First-principles data

the dissociation of adsorbed CH3CH2CH2C into adsorbed CH3CH2CHC and H on Rh(211) was studied in harmonic transition-state theory on RPBE//rev-vdW-DF2, where its log10 of the forward rate constant in s⁻¹ at 200 °C equals 9.5, its log10 of the forward rate constant in s⁻¹ at 300 °C equals 10.0, its log10 of the forward rate constant in s⁻¹ at 400 °C equals 10.5 and its lg(k_rev/s⁻¹) at 300 °C, site-normalised, unit coverages equals 7.7.